DFT results

| formula | symmetry | system | method | remark | result |
|---|---|---|---|---|---|
| Ti8Mn3Ag | P4/mmm | - | GGA-PBEsol | - | enthalpy of formation -0.2 eV per atom |
| K2H4CoS2O10 | P-1 | - | r²SCAN | - | mass density 2.784 g/cc; average nearest-neighbor distance ⟨dNN⟩ 1.485 angstrom; length of lattice vector a 5.325 angstrom; unit-cell parameter b 6.479 angstrom; lattice parameter c 7.243 angstrom; ⟨d⟩ from the Co site to its 6 NNs 2.093 angstrom |
| MgNiPtIn | P4/mmm | - | r²SCAN | - | mass density 10.54 g/cc; average nearest-neighbor distance ⟨dNN⟩ 2.713 angstrom; length of lattice vector a 4.182 angstrom; lattice parameter c 14.15 angstrom; ⟨d⟩ from the Ni site to its 8 NNs 2.670 angstrom |
| K2SnF6 | Fm-3m | using the Tl2SnF6 cell parameters | MS2 | - | computed electronic band gap 6.1 eV |
| Ca3Mn2O7 | I4/mmm | - | PBEsol+SOC | not the ground state | average DOS within approximately ±0.4 eV of the Fermi level 0.356 states/eV per atom; largest atomic spin magnetic moment 2.563 μ_B; largest orbital moment magnitude on any atom 0.030 μ_B |
| CdPbSeTe | P4/nmm | at 2 GPa | r²SCAN | - | optical transition energy (median) 2.606 eV |
| stannite Cu2HgGeS4 | I-42m | -1% isotropic strain within the (100) plane | r²SCAN | - | energy relative to the unstrained structure 1.005 meV atom⁻¹; mean biaxial stress (tension positive) -0.817 GPa |
| ZnSnO3 | R32 | - | r²SCAN | - | single-crystal elastic constant C13 114.6 GPa; single-crystal elastic constant C33 268.9 GPa; single-crystal elastic constant C44 57.86 GPa; Poisson's ratio (Hill) 0.347; polycrystalline longitudinal sound velocity 6.204 km s⁻¹; speed of sound (shear waves, polycrystal) 3.002 km s⁻¹ |